Within r2SCAN+U, IrMnSrO6 (P312, No. 149) (at T = 600 K) is found to have a 3rd-order/2nd-order force ratio in percent for thermal displacements with classical statistics of 21, a percent of heat-carrying phonon scattering due to four-phonon processes of 10 and a percentage of lattice thermal conductivity from wave-like tunnelling of 7.
AlCu2Se2S (Cc, No. 9) (at T = 300 K) was studied in r2SCAN, where its 3rd-order/2nd-order force ratio in percent for thermal displacements with classical statistics equals 22, its percent of heat-carrying phonon scattering due to four-phonon processes equals 13 and its percentage of lattice thermal conductivity from wave-like tunnelling equals 2.
Within r2SCAN, GaIr2Ta2Sb (I-42d, No. 122) (at T = 600 K) is found to have a 3rd-order/2nd-order force ratio in percent for thermal displacements with classical statistics of 17, a percent of heat-carrying phonon scattering due to four-phonon processes of 7 and a percentage of lattice thermal conductivity from wave-like tunnelling of 3.
Bi4Mg5Sr (P-3m1, No. 164) (at T = 300 K) was studied in r2SCAN+rVV10, where its 3rd-order/2nd-order force ratio in percent for thermal displacements with classical statistics equals 24, its percent of heat-carrying phonon scattering due to four-phonon processes equals 16 and its percentage of lattice thermal conductivity from wave-like tunnelling equals 10.